First-principles data

Crystal; Space group; System; Theory; Remark; Result
zinc monoxide (ZnO); -; (Al_Zn–Ag_Zn) defect complex, charge +1, spin 1/2, about C1 symmetry, nucleus: O with 3 Zn at 1.95 to 1.97 Å and 1 Ag at 2.10 Å, 2.1 Å from the atom with the most spin; DD-PBE0 on HSE06 geometries; -; "isotropic ¹⁷O hyperfine coupling a -20.6 MHz; axial ¹⁷O hyperfine coupling b (A∥ = a + 2b) -24.5 MHz; quadrupole coupling eQVzz/h of ¹⁷O -2.28 MHz; net spin on the atom (in its Voronoi cell) 0.145 electrons"
a free-standing (010) film of 6 cation layers cut from polar orthorhombic (Pca21) Hf0.5Zr0.5O2; -; polar axis c, Hf and Zr in alternate planes, with 1 × (3 O replaced by 2 N) on each face per 27 Å² cell; PBEsol on r2SCAN+rVV10 geometries; "not checked against measurements; the bare film is only metastable"; energy change from the bare film (per 3 O replaced by 2 N, taking up NH3 and giving off H2O, negative if favorable) 4.527 eV
zirconium boride (ZrB2); P6/mmm, No. 191; Fe_Zr center, Δμi ≤ 0 and vacancy E_f ≥ 0 as the only bounds on the rich limits, no limits from other compounds; optB86b-vdW on r2SCAN geometries; "not checked against measurements; may not be converged with the cell's size"; "solution energy (Zr-rich, Fe from bulk Fe) 4.08 eV; solution energy (B-rich, Fe from bulk Fe) 0.92 eV"
single H adatom on clean NiAl(110); -; -; transition-state theory on RPBE with r2SCAN+rVV10's prefactor; the same calculation in r2SCAN+rVV10 missed its lab check on barriers; "rate per path of hopping in the second easiest direction (25 °C) 110 s⁻¹; rate per path of hopping in the second easiest direction (100 °C) 19000 s⁻¹; rate per path of hopping in the second easiest direction (250 °C) 6.5e+06 s⁻¹; rate per path of hopping in the second easiest direction (400 °C) 1.7e+08 s⁻¹"
the gas-phase oxidative addition Rh(hfac)(CO) + CH3CH2I → Rh(C2H5)(hfac)I(CO); -; hfac: hexafluoroacetylacetonate; ωB97X-D3(BJ); -; "activation entropy at 298 K and 1 bar (from separated reactants, singlet path) -185.7 J/(mol K); zero-point contribution to the activation enthalpy (from separated reactants, singlet path) 0.2 kJ/mol"
diamond (carbon); -; (V_C–O_C) defect complex, total magnetic moment 2 μB for q = 0 and 3 μB for q = -1; HISS; "the spin is unsure; such values missed their lab check"; emission width at 0 K (hole capture at charge -1) 0.38 eV
gaseous MoCl(NH2); -; name: amidochloromolybdenum; binary-encounter-Bethe (BEB) theory on G0W0 levels//ωB97X-D3(BJ); not checked against measurements; "total electron-impact ionization cross section at 70 eV 12.7 Å²; total electron-impact ionization cross section at 100 eV 12.1 Å²; total electron-impact ionization cross section at 200 eV 9.48 Å²; total electron-impact ionization cross section at 500 eV 5.51 Å²; total electron-impact ionization cross section at 1000 eV 3.32 Å²"
gaseous ZrH(iPr)3; -; name: hydridotriisopropylzirconium; binary-encounter-Bethe (BEB) theory on G0W0 levels//ωB97X-D3(BJ); not checked against measurements; "peak total electron-impact ionization cross section 34.4 Å²; electron energy at the peak of the ionization cross section 68 eV"